Computed values

We ran r2SCAN on HSE06 geometries on the Hf_Zr–N_O center in m-ZrO2 (charge 0, spin 1/2, on the O site with 3 Zr at a mean 2.09 Å, about C1 symmetry, nucleus: Zr with 6 O at 2.07 to 2.28 Å and 1 N at 2.12 Å, 2.12 Å from the atom with the most spin) (remark: this charge is never the stable one; the isotropic part lacks core polarization; in a test radical the isotropic part was over 25% off the all-electron value) and found that its ⁹¹Zr anisotropic hyperfine coupling constant b (A∥ = a + 2b) is -1.75 MHz.